First-principles data

compound; symmetry; system; method; result
InTiZrC; P6_3mc; -; PBEsol; "ρ 6.77 g/cm^3; decomposition energy ΔEd (compound minus competing phases) 33 meV/atom; density of states at the Fermi energy 0.28 per eV per atom"
GaAgGeSe4; I-4; -; r2SCAN+rVV10; magnetic moment 0.00 μ_B/atom
ZnIn4Se5; P-3m1; -; r²SCAN; "ρ 5.18 g/cm^3; decomposition energy ΔEd (compound minus competing phases) 26 meV/atom; atomization energy per atom 3.06 eV atom⁻¹"
RhSbTe; P2_13; (2 1 0) surface plane; r²SCAN; surface energy σ 1.10 J m-2
CuTa2Hf; P4/nmm; -; r²SCAN; "modulus of rigidity 51.9 GPa; Young's modulus 141 GPa"
ScOBr; Pmmn; -; r2SCAN+rVV10; "modulus of rigidity 26 GPa; Young's modulus 63 GPa"
MgSn2O5; C2/c; -; a photodiode's simulation (drift-diffusion, with HSE06's gap and AMSET on r2SCAN's bands); "photodiode 3 dB bandwidth 19.13 GHz; efficiency-bandwidth product 19.10 GHz; saturation photocurrent density 2153.1 A/cm²; photodiode quantum efficiency (QE) at 266 nm 100 %"
Sr3Lu4O9; P2/m; -; r2SCAN0; calculated band gap Eg 5.43 eV